DFT results

At the HISS level, the Ru interstitial (Ruᵢ) in monoclinic HfO₂ (total magnetization (μB): 2 for q = +4, 1 for q = +3) (remark: an unsure charge correction; the host also self-traps holes; such barriers missed their lab check, and real ones can be far lower) shows a classical capture barrier from the configuration-coordinate curves (hole capture at charge +3) of 0.03 eV and a Marcus capture barrier (hole capture at charge +3) of 0.02 eV.
According to DFT-HSE06, the Ti interstitial (Tiᵢ) in Si (total magnetization (μB): 3 for q = +1, 2 for q = 0) (remark: this level is far from its measurements; from an extrapolated curve; such barriers missed their lab check, and real ones can be far lower) has a classical capture barrier from the configuration-coordinate curves (electron capture at charge +1) of 0.01 eV.
At the DFT-r2SCAN level, S substituting for N (SN) in β-N₄Si₃ (3-fold Si-coordinated N site, mean distance 1.73 Å, total magnetic moment 1 μB for q = 0 and 0 μB for q = -1) (remark: one charge is never the lowest (negative U); such barriers missed their lab check, and real ones can be far lower) shows a classical capture barrier from the configuration-coordinate curves (electron capture at charge 0) of 0.07 eV, a Marcus capture barrier (electron capture at charge 0) of 0.08 eV and a Marcus capture barrier (hole capture at charge -1) of 0.66 eV.
At the DFT-HSE06 level, Pt on Ga's site in wurtzite GaN in P63mc (net spin 2 μB at charge +1 and 3 μB at charge 0) (remark: such barriers missed their lab check, and real ones can be far lower) shows a classical capture barrier from the configuration-coordinate curves (electron capture at charge +1) of 1.02 eV, a Marcus capture barrier (electron capture at charge +1) of 1.22 eV and a Marcus capture barrier (hole capture at charge 0) of 0.09 eV.
According to DD-r2SCAN, Se substituting for O (SeO) in monoclinic GaInO₄Zn in P2/m, no. 10 (ordered-cation model, O site with local environment Ga×2, Zn×2, mean 2.03 Å, N↑ − N↓ equivalent to 0 μB at q = +2 and 1 μB at q = +1) (remark: one charge is never the lowest (negative U); one vibration describes it poorly; from an extrapolated curve; such barriers missed their lab check, and real ones can be far lower) has a classical capture barrier from the configuration-coordinate curves (electron capture at charge +2) of 0.07 eV, a Marcus capture barrier (electron capture at charge +2) of 0.00 eV and a Marcus capture barrier (hole capture at charge +1) of 0.03 eV.
At the HISS level, Pd substituting for Si (PdSi) in quartz (O₂Si) in P3₂21, no. 154 (net spin moment: 2 μB for charge 0, 1 μB for charge -1, metastable defect configuration for charge 0) (remark: a lower state was found; such barriers missed their lab check, and real ones can be far lower) shows a classical capture barrier from the configuration-coordinate curves (hole capture at charge -1) of 1.34 eV and a Marcus capture barrier (hole capture at charge -1) of 0.91 eV.
At the DD-r2SCAN level, Hg substituting for Si (HgSi) in 4H-CSi in P6₃mc, no. 186 (h configuration on the Si sublattice, M(q = 0) = 2 μ_B, M(q = -1) = 1 μ_B) (remark: from an extrapolated curve; such barriers missed their lab check, and real ones can be far lower) shows a classical capture barrier from the configuration-coordinate curves (hole capture at charge -1) of 0.88 eV.